Calculated properties

Calculations on thermal ALD of Ru on Ru(10-11) from Ru(C2H5)Cp(CO)2, then O3 (doses: 10 Pa for 2 s then 100 Pa for 10 s, with 5 s purges) with a mean-field microkinetic model on optB88-vdW//rev-vdW-DF2 (worse than guessing on published processes) (remark: this model missed its lab check; the model has no sink for the precursor's carbon, so any that stays limits growth; saturation is unsure, as dense layers rebuild the surface; self-limited growth) yield a net Ru growth per cycle (200 °C) of 1.1 atoms/nm², a net Ru growth per cycle (300 °C) of 3.1 atoms/nm² and a net Ru growth per cycle (400 °C) of 3.7 atoms/nm².
Calculations on thermal ALD of RuSi on Ru/Si-terminated CsCl-type RuSi(110) from Ru(Me-amd)2(CO)2, then SiH3CH3 (doses: 10 Pa for 2 s then 100 Pa for 10 s, with 5 s purges, Me-amd: N,N'-dimethylacetamidinate) with a mean-field microkinetic model on r2SCAN+rVV10//rev-vdW-DF2 (worse than guessing on published processes) (remark: this model missed its lab check; growth from the precursor alone may be false; the model has no sink for the precursor's carbon, so any that stays limits growth; saturation is unsure, as dense layers rebuild the surface; no growth of RuSi, with solid Si3N4 favoured; that may be false, as this functional puts deposition too far uphill) yield a net Ru growth per cycle (200 °C) of 0.00 atoms/nm² and a net Si growth per cycle (200 °C) of 0.00 atoms/nm².